Simulation summary

When sodium hexafluoroantimonate (R-3, #148) is calculated with PBE, the shear modulus is 6.4 GPa and the modulus of elasticity is 14 GPa.
We ran r2SCAN on HLaPRu (P4/nmm, #129) and found that its shear modulus is 71 GPa and its modulus of elasticity is 173 GPa.
We ran r2SCAN on V6GeSb (Pm-3) and found that its shear modulus is 78 GPa and its modulus of elasticity is 207 GPa.
We ran r2SCAN on NbNiPt (Imm2, #44) and found that its shear modulus is 78.7 GPa and its modulus of elasticity is 213 GPa.